Computed values

compound  case  theory  Wiberg bond index between Ba and the carboxyl O of the ligand  lowest Wiberg index between barium and an aqua ligand  max. WBI(Ba–OH2)
[Ba(C4H5O6)(H2O)8]⁺(aq)  tricapped trigonal prismatic, singlet, ligand bound by 1 carboxyl O, protonated at alcohol O ×2 and carboxyl O; ligand, in any protonation state: L-tartrate  ωB97M-V/SMD//B3LYP-D4 with no outer waters  0.05  0.03  0.04